RbMgFe2Cl8 (space group C2/m) by r2SCAN+U+rVV10 => on-site magnetic moment m_Fe 3.71 μ_B
Na2FeH2F8 (space group C2/m) by r2SCAN+U => on-site magnetic moment m_Fe 3.30 μ_B
K2PaU2Se6 (potassium protactinium uranium selenide) (space group C2/m) by r2SCAN+rVV10 => on-site magnetic moment m_Pa 1.09 μ_B, on-site magnetic moment m_U 2.59 μ_B
VOF (space group P21/c) by r2SCAN+U => on-site magnetic moment m_V 1.51 μ_B, on-site magnetic moment m_O -0.06 μ_B